compound	functional	remark	log10 of the high-pressure rate constant in s⁻¹ (200 °C)	log10 of the high-pressure rate constant in s⁻¹ (300 °C)	log10 of the high-pressure rate constant in s⁻¹ (400 °C)
gas-phase reaction Sn(tBu)4 → SnH(tBu)3 + Me2C=CH2	transition-state theory on PBE0-D3(BJ)	not checked against measurements	-21.7	-15.4	-10.9
gas-phase reaction Mg(NiPr2)2 → MgH(NiPr2) + iPrN=CMe2	transition-state theory on r2SCAN-D4//PBE0-D3(BJ)	not checked against measurements; the saddle lies below the separated products	1.3	3.4	4.9
the gas-phase reaction SnMe3(nPr) → SnHMe3 + propene	transition-state theory on CCSD(T)//PBE0-D3(BJ)	not checked against measurements	-22.0	-15.8	-11.4
gas-phase reaction SiMe3(OiPr) → SiHMe3 + Me2CO	transition-state theory on ωB97M-V//PBE0-D3(BJ)	not checked against measurements	-19.5	-13.8	-9.8
gas-phase reaction BiH2(NiPr2) → BiH3 + iPrN=CMe2	transition-state theory on ωB97M-V//PBE0-D3(BJ)	not checked against measurements	-12.8	-8.2	-5.0
gas-phase reaction W(OEt)5 → WH(OEt)4 + MeCHO	transition-state theory on PBE0-D3(BJ)	not checked against measurements; the saddle lies below the separated products	-5.7	-2.4	-0.1
the gas-phase reaction SiCl3(NHMe) → SiHCl3 + HN=CH2	transition-state theory on CCSD(T)//PBE0-D3(BJ)	not checked against measurements	-25.3	-18.6	-14.0
gas-phase reaction Ti(C5Me5)(NMe2)3 → Ti(C5Me5)H(NMe2)2 + MeN=CH2	transition-state theory on PBE0-D3(BJ)	not checked against measurements	-10.6	-6.6	-3.7
gas-phase reaction In(OEt)3 → InH(OEt)2 + MeCHO	transition-state theory on ωB97M(2)//PBE0-D3(BJ)	not checked against measurements	-1.4	1.2	3.0
gas-phase reaction SnH3(NHMe) → SnH2 + MeNH2	transition-state theory on ωB97M(2)//PBE0-D3(BJ)	not checked against measurements	-9.0	-5.1	-2.4
gas-phase reaction CrO2(OiPr)2 → CrO2H(OiPr) + Me2CO	transition-state theory on CCSD(T)//PBE0-D3(BJ)	not checked against measurements	-6.3	-2.8	-0.3
gas-phase reaction BiH2(iBu) → BiH3 + Me2C=CH2	transition-state theory on CCSD(T)//PBE0-D3(BJ)	not checked against measurements; a lower saddle may have been missed	-9.7	-5.6	-2.7
gas-phase reaction SbH2(iBu) → SbH3 + Me2C=CH2	transition-state theory on ωB97M-V//PBE0-D3(BJ)	not checked against measurements	-14.6	-9.7	-6.2
the gas-phase reaction In(vinyl)3 → InH(vinyl)2 + C2H2	transition-state theory on r2SCAN-D4//PBE0-D3(BJ)	not checked against measurements	-9.0	-4.8	-1.9
gas-phase reaction MoH(NMe2)3 → Mo(NMe2)2 + HNMe2	transition-state theory on PBE0-D3(BJ)	not checked against measurements; the saddle lies below the separated products; a ground state's spin is unsure; the products need a change of spin	-5.5	-2.3	0.0
gas-phase reaction ZnH(NiPr2) → ZnH2 + iPrN=CMe2	transition-state theory on CCSD(T)//PBE0-D3(BJ)	not checked against measurements	-4.5	-1.4	0.9